Simulation summary

[HSEsol] Mg2ZnSe2Te [I-4m2]: calculated band gap = 2.4 eV
[PBEsol] BaZnAl3 [I4mm]: elastic constant C33 = 90.56 GPa, elastic constant C44 = 55.55 GPa, Drude plasma energy (mean over directions) = 4.581 eV, Drude plasma energy (in the basal plane) = 4.938 eV, Drude plasma energy (along c) = 3.767 eV, resistivity times mean free path, ρλ (mean over directions) = 17.69 10⁻¹⁶ Ω m²